DFT results

double perovskite O6Sr2UZn | PBEsol | atomic volume 13.7 Å³ per atom
Co4Fe3Ge (P4/mmm, #123) | r2SCAN | spin polarization P of the electric current (P < 0 for minority spin) 89 % | ω_p,min over all directions 5.45 eV | free-carrier plasma frequency along the direction where it is highest 5.49 eV | ρλ product 13.9 10⁻¹⁶ Ω m² | resistivity–mean free path product along the most favorable axis 13.9 10⁻¹⁶ Ω m² | resistivity–mean free path product along the least favorable axis 14.0 10⁻¹⁶ Ω m²
Ag2AlPd2 (I4/mmm, #139) | RPA on RPBE's orbitals, for r2SCAN's lowest face | RPA surface energy 1.25 J/m^2
Cu2GeMgS2Se2 (C2, #5) | r2SCAN | E_form -0.65 eV atom⁻¹
trirutile-type NiO6Sb2 | r2SCAN | net magnetization 0.00 μB per atom
EuIO (P4/nmm, #129) | r2SCAN+rVV10 | sliding barrier ΔE_slide 5.16 meV/Å² | energy barrier for interlayer sliding at the more resistant gap if two exist 5.16 meV/Å²
MgMnO3 ilmenite | r2SCAN | ρ_calc 4.39 g/cc | energy relative to competing phases -6 meV atom⁻¹ | cohesive energy (E_coh) 5.15 eV atom⁻¹
Nb5Si3 (P6_3/mcm, #193), (0001) surface plane | r2SCAN | vacuum work function 3.61 eV